We ran DD-RSH-CAM with spin-orbit coupling on Zn<sub>3</sub>MgTe<sub>4</sub> (I-42m, No. 121) and found that its computed lowest direct band-to-band transition energy minus band gap in DD-RSH-CAM is 0.00 eV. We ran DD-RSH-CAM with spin-orbit coupling on Ca2ZnO3 (Cmc21) and found that its computed lowest direct band-to-band transition energy minus band gap in DD-RSH-CAM is 0.04 eV. When Sn<sub>2</sub>Cs<sub>2</sub>O<sub>3</sub> (Pnma, No. 62) is calculated with DD-RSH-CAM with spin-orbit coupling, the computed lowest direct band-to-band transition energy minus band gap in DD-RSH-CAM is 0.01 eV. When Mg6Se5S (C2/m) is calculated with DD-RSH-CAM with spin-orbit coupling, the computed lowest direct band-to-band transition energy minus band gap in DD-RSH-CAM is 0.23 eV. We ran DD-RSH-CAM with spin-orbit coupling on ScBiO<sub>3</sub> (R3c, No. 161) and found that its computed lowest direct band-to-band transition energy minus band gap in DD-RSH-CAM is 0.04 eV. When SiAs<sub>4</sub>Se<sub>8</sub> (F-43m, No. 216) is calculated with DD-RSH-CAM with spin-orbit coupling, the computed lowest direct band-to-band transition energy minus band gap in DD-RSH-CAM is 0.73 eV. We ran DD-RSH-CAM with spin-orbit coupling on Zn<sub>3</sub>SeS<sub>2</sub> (Cc, No. 9) and found that its computed lowest direct band-to-band transition energy minus band gap in DD-RSH-CAM is 0.00 eV. We ran DD-RSH-CAM with spin-orbit coupling on Rb3GeTe3 (C2/c) and found that its computed lowest direct band-to-band transition energy minus band gap in DD-RSH-CAM is 0.02 eV. We ran DD-RSH-CAM with spin-orbit coupling on Nb2Pd3Se8 (Pbam) and found that its computed lowest direct band-to-band transition energy minus band gap in DD-RSH-CAM is 0.08 eV. When Zn<sub>2</sub>Si<sub>2</sub>AsP<sub>3</sub> (C2, No. 5) is calculated with DD-RSH-CAM with spin-orbit coupling, the computed lowest direct band-to-band transition energy minus band gap in DD-RSH-CAM is 0.00 eV. When GaScLa<sub>2</sub>O<sub>6</sub> (P2<sub>1</sub>/c, No. 14) is calculated with DD-RSH-CAM with spin-orbit coupling, the computed lowest direct band-to-band transition energy minus band gap in DD-RSH-CAM is 0.08 eV. When PdBa<sub>4</sub>O<sub>6</sub> (R-3c, No. 167) is calculated with DD-RSH-CAM with spin-orbit coupling, the computed lowest direct band-to-band transition energy minus band gap in DD-RSH-CAM is 0.01 eV. When AlCdSbTe (R3m, No. 160) is calculated with DD-RSH-CAM with spin-orbit coupling, the computed lowest direct band-to-band transition energy minus band gap in DD-RSH-CAM is 0.00 eV. We ran DD-RSH-CAM with spin-orbit coupling on Ba2La2Se5 (Cmcm) and found that its computed lowest direct band-to-band transition energy minus band gap in DD-RSH-CAM is 0.18 eV. We ran DD-RSH-CAM with spin-orbit coupling on HfSeS (P3m1, No. 156) and found that its computed lowest direct band-to-band transition energy minus band gap in DD-RSH-CAM is 1.00 eV. We ran DD-RSH-CAM with spin-orbit coupling on Ga<sub>2</sub>Se<sub>5</sub> (C2/m, No. 12) and found that its computed lowest direct band-to-band transition energy minus band gap in DD-RSH-CAM is 0.36 eV. We ran DD-RSH-CAM with spin-orbit coupling on La<sub>2</sub>H<sub>4</sub>Se (R-3m, No. 166) and found that its computed lowest direct band-to-band transition energy minus band gap in DD-RSH-CAM is 0.12 eV. We ran DD-RSH-CAM with spin-orbit coupling on CdAg<sub>2</sub>SiS<sub>4</sub> (Pmn2<sub>1</sub>, No. 31) and found that its computed lowest direct band-to-band transition energy minus band gap in DD-RSH-CAM is 0.00 eV. When chalcopyrite AgAlS2 (I-42d) is calculated with DD-RSH-CAM with spin-orbit coupling, the computed lowest direct band-to-band transition energy minus band gap in DD-RSH-CAM is 0.00 eV. We ran DD-RSH-CAM with spin-orbit coupling on Zn<sub>2</sub>AgBO<sub>4</sub> (I-42m, No. 121) and found that its computed lowest direct band-to-band transition energy minus band gap in DD-RSH-CAM is 1.08 eV. When Zn<sub>4</sub>SrO<sub>5</sub> (P3m1, No. 156) is calculated with DD-RSH-CAM with spin-orbit coupling, the computed lowest direct band-to-band transition energy minus band gap in DD-RSH-CAM is 0.00 eV. We ran DD-RSH-CAM with spin-orbit coupling on ilmenite BiNaO<sub>3</sub> (R-3, No. 148) and found that its computed lowest direct band-to-band transition energy minus band gap in DD-RSH-CAM is 0.08 eV. We ran DD-RSH-CAM with spin-orbit coupling on Ga2GeTe (I-42d) and found that its computed lowest direct band-to-band transition energy minus band gap in DD-RSH-CAM is 0.00 eV. When Cu<sub>3</sub>RbS<sub>2</sub> (C2/m, No. 12) is calculated with DD-RSH-CAM with spin-orbit coupling, the computed lowest direct band-to-band transition energy minus band gap in DD-RSH-CAM is 0.06 eV.